{"formula": "chd adsorbed on Ir(111) precovered with 3.1 acac per nm²", "case": "1.61 nm² cell, acac: acetylacetonate, chd: 1,3-cyclohexadiene", "xc": "RPBE//rev-vdW-DF2", "remark": "the same calculation in rev-vdW-DF2 missed its lab check on clean surfaces; the layer has a lower arrangement that the search missed; the search may have missed a lower arrangement of the layer", "ΔE_ads (negative for stable adsorption) [eV]": 0.37}
{"formula": "Al(N(CH3)2)3 adsorbed on Al-terminated RuAl(100) precovered with 3.1 N(CH3)2 per nm²", "case": "1.61 nm² cell", "xc": "RPBE//rev-vdW-DF2", "remark": "the same calculation in rev-vdW-DF2 missed its lab check on clean surfaces; the layer rearranges into a higher form than its reference, and a lower one may exist; the search may have missed a lower arrangement of the layer", "ΔE_ads (negative for stable adsorption) [eV]": 0.83, "adsorption energy difference from the bare surface (positive if weaker) [eV]": 1.98}
{"formula": "BH₃ on F-precovered Mo(321) (10.8 F/nm²)", "case": "1.11 nm² surface supercell", "xc": "optB88-vdW//rev-vdW-DF2", "remark": "the same calculation in rev-vdW-DF2 missed its lab check on clean surfaces; the layer rearranges into a higher form than its reference, and a lower one may exist", "ΔE_ads (negative for stable adsorption) [eV]": -1.48, "adsorption energy difference from the bare surface (positive if weaker) [eV]": 1.16}
{"formula": "Mo(CO)₆ adsorbed on the clean β-Si₃N₄(0001) surface", "case": "adsorbed without dissociation, 0.67/nm²", "xc": "RPA+rSE@PBEsol//r2SCAN+rVV10", "remark": "not checked against measurements; the surface is metastable, as it has a lower form; at best metastable, as a reacted form is lower in r2SCAN+rVV10", "binding energy to the surface (negative if bound) [eV]": -4.88}
{"formula": "SiH₃Cl adsorbate on RuSi(110) in the CsCl structure, terminated by both Ru and Si, carrying 14.4 preadsorbed Si per nm²", "case": "0.97 nm² surface supercell", "xc": "rev-vdW-DF2", "remark": "this method missed its lab check on clean surfaces", "ΔE_ads (negative for stable adsorption) [eV]": -0.32}
{"formula": "adsorbed I atom on the Si-terminated Mo₃Si(110) surface precovered with 7.4 Br atoms/nm²", "case": "1.35 nm² surface supercell", "xc": "rev-vdW-DF2", "remark": "this method missed its lab check on clean surfaces; the layer rearranges into a higher form than its reference, and a lower one may exist", "ΔE_ads (negative for stable adsorption) [eV]": -1.45, "adsorption energy difference from the bare surface (positive if weaker) [eV]": 1.11}
{"formula": "HCOOH adsorbed on Rh(111) precovered with 1.3 (Cp) per nm²", "case": "1.57 nm² cell", "xc": "RPBE//rev-vdW-DF2", "remark": "the same calculation in rev-vdW-DF2 missed its lab check on clean surfaces", "ΔE_ads (negative for stable adsorption) [eV]": -0.03}
{"formula": "clean monoclinic ZrO₂(1̄11) substrate after Br₂ adsorption", "case": "adsorbed without dissociation, 0.75/nm²", "xc": "rev-vdW-DF2//r2SCAN+rVV10", "remark": "not checked against measurements; at best metastable, as a reacted form is lower in r2SCAN+rVV10", "binding energy to the surface (negative if bound) [eV]": -0.77}
{"formula": "Mo(CO)₆ adsorbed on a bare GaAs(110) slab", "case": "adsorbed without dissociation, 0.74/nm²", "xc": "HSE06-D3//r2SCAN+rVV10", "remark": "the same calculation in r2SCAN+rVV10 missed its lab check", "binding energy to the surface (negative if bound) [eV]": -0.73}
{"formula": "SiH₃CH₃/CoSi(100) adsorption system (Co/Si-terminated, 3.4 CO/nm² preadsorbed)", "case": "1.17 nm² surface supercell", "xc": "RPBE//rev-vdW-DF2", "remark": "the same calculation in rev-vdW-DF2 missed its lab check on clean surfaces", "ΔE_ads (negative for stable adsorption) [eV]": -0.61}
{"formula": "RuO4 adsorbed on Ge(100)-(2×1), with one H on each dimer atom", "case": "coverage 0.78 per nm², intact", "xc": "HSE06-D3//r2SCAN+rVV10", "remark": "not checked against measurements; the gap nearly closes, so it's sensitive to the cell and method; at best metastable, as a reacted form is lower in r2SCAN+rVV10", "binding energy to the surface (negative if bound) [eV]": -0.55}
{"formula": "acetylacetone (enol) adsorbed on zinc-blende ZnS(110), with one H2S for each top Zn, a third of them split into SH and H", "case": "adsorbed without dissociation, 0.82/nm²", "xc": "HSE06-D3//r2SCAN+rVV10", "remark": "not checked against measurements", "binding energy to the surface (negative if bound) [eV]": -0.63}
{"formula": "SiH₂Cl₂/NiSi(111) adsorption system (Ni/Si-terminated, 2.6 PF₃/nm² preadsorbed)", "case": "1.16 nm² surface supercell", "xc": "RPBE//rev-vdW-DF2", "remark": "the same calculation in rev-vdW-DF2 missed its lab check on clean surfaces", "ΔE_ads (negative for stable adsorption) [eV]": 0.49, "adsorption energy difference from the bare surface (positive if weaker) [eV]": 0.29}
{"formula": "BF₃ on hydroxyl-covered β-Ga₂O₃(010), terminal OH density 5.8 nm⁻², bridging OH density 5.8 nm⁻²", "case": "adsorbed without dissociation, 0.73/nm²", "xc": "r2SCAN+rVV10", "remark": "not checked against measurements; a bond of the surface opens", "binding energy to the surface (negative if bound) [eV]": -1.67}
{"formula": "clean monoclinic HfO₂(1̄11) substrate after InCl₃ adsorption", "case": "adsorbed without dissociation, 0.76/nm²", "xc": "RPBE-D3//r2SCAN+rVV10", "remark": "not checked against measurements; counts from the monomer, though the vapour can be largely dimers", "binding energy to the surface (negative if bound) [eV]": -2.25}
{"formula": "Si(OEt)4 adsorbed on bare GaN(10-10)", "case": "coverage 0.55 per nm², intact", "xc": "RPBE-D3//r2SCAN+rVV10", "remark": "not checked against measurements; partly dissociated, with a bond stretched by over 18%", "binding energy to the surface (negative if bound) [eV]": -3.02}